DFT results

With DFT (r2SCAN), we obtain for a neutral magnesium vacancy (V_Mg) (site 1 of 2) in Mg₂Y Laves phase (36-atom supercell, Y-rich conditions) a formation energy of 1.30 eV.
With DFT-PBE, we obtain for the (101̄0) surface of NiPt (R3̄m, #166) (4.7 Å thick film) a mean distance to the nearest neighbour of 2.501 Å, a distance between the film's outermost nuclei of 4.258 Å and a shortest distance between two atoms of 2.447 Å.
With DFT (r2SCAN), we obtain for MgZn₃Si₄N₈ (P1, #1) a calculated band gap of 3.98 eV.
With DFT (LDA), we obtain for substitutional tungsten on the titanium site (W_Ti) in osbornite (titanium nitride) (1 out of 16) (remark: doubtful) a substitution energy of 3.52 eV.